Calculations on tetrakis(dimethylamido)hafnium adsorbed on a full inhibitor layer of hexafluoroacetylacetone (enol) (bound by Hhfac → C5HO2F6* + ½ H2; 2.5 per nm²) on clean (0001) facet of Ru (slab cell with a surface area of 1.57 nm²) with optB88-vdW//r²SCAN+rVV10 (remark: not checked against measurements) yield an energy of molecular adsorption, with negative values meaning bound of -1.09 eV. With optB88-vdW//r²SCAN+rVV10, we obtain for RuO4 adsorbed on a full inhibitor layer of trimethoxy(propyl)silane (bound by Si(nPr)(OMe)3 + H* → SiC5H13O2* + CH4O; 2.8 per nm²), less one molecule per cell, on amorphous SiO2 film surface with an areal OH density of 4.1/nm² (slab cell with a surface area of 1.45 nm²) (remark: not checked against measurements; one patch of a glass that a learned potential made; the slab has a lower form) an energy of molecular adsorption, with negative values meaning bound of -0.77 eV.